We ran r²SCAN on CsRuIO6 [P312] and found that its formation energy is -0.93 eV per atom.
We ran r²SCAN+U on Na2HgNiF7 [Imma] and found that its formation energy is -2.27 eV per atom.
When Ti2CuAu [P4mm] is calculated with r²SCAN, the formation energy is -0.32 eV per atom.
We ran r²SCAN on ordered Na0.5Li1.5RuO3 [C2/m] and found that its formation energy is -1.66 eV per atom.
We ran r²SCAN on SrRh2SiAs [I4mm] and found that its formation energy is -0.94 eV per atom.
When Sr4P2O [P21/m] is calculated with r²SCAN+rVV10, the formation energy is -1.68 eV per atom.
When PdAuAl [P-1] is calculated with r²SCAN, the formation energy is -0.55 eV per atom.
When RbEuHgSe3 [Cmcm] is calculated with r²SCAN+rVV10, the formation energy is -1.28 eV per atom.